Computed values

Crystal; Symmetry; Theory; Result
Sc₃Sn₇; Cmmm, orthorhombic; r2SCAN meta-GGA; "unscreened plasma energy of free electrons 4.15 eV; least unscreened plasma energy over polarisations 3.01 eV; lowest plasmon 14.16 eV; plasmonic quality −ε1/ε2 at 633 nm 0.34; sunlight absorbed by an opaque piece 31 %; daylight through a 10 nm film 16 %"
BiHP₄O₁₂; P1̄, triclinic; r2SCAN meta-GGA; "field gradient Vzz (Bi) -10.4 ×10²¹ V/m²; field gradient's asymmetry (Bi) 0.96; quadrupole coupling size (Bi) 106 MHz; highest NQR line (Bi) 16.3 MHz; field gradient Vzz (H) 3.12 ×10²¹ V/m²; field gradient's asymmetry (H) 0.11"